Crystal & Symmetry & Functional & Remark & ΔE_f [eV/atom] & experimental value \\
\hline
LaNiPtSn2 & P4/nmm & r2SCAN+rVV10 & doubtful: it includes the strain energy of another functional's geometry & -0.8 & - \\
Pd2GeS6 & C2/m & rev-vdW-DF2 & - & -0.4 & - \\
CaSrSTe & R3m & PET-MAD-S 1.6+D3(BJ) (machine-learned potential) & - & -2.3 & - \\
KH2PO4 & Fdd2 & mBEEF & doubtful: it includes the strain energy of another functional's geometry & -2.0 & KH2PO4 (I-42d): formation enthalpy = -373.36 kcal/mol, or -2.0238 eV/atom (298 K) \\
As2O2Te & I4/mmm & DFT-r2SCAN & - & -0.3 & - \\
In3GaAsSb3 & Pm & optB88-vdW & doubtful: it includes the strain energy of another functional's geometry & -0.1 & - \\
Ni7Al & I4/mmm & DFT-PBEsol & - & -0.2 & - \\
W3GaC2 & P63/mmc & r2SCAN-L & doubtful: it includes the strain energy of another functional's geometry & 0.2 & - \\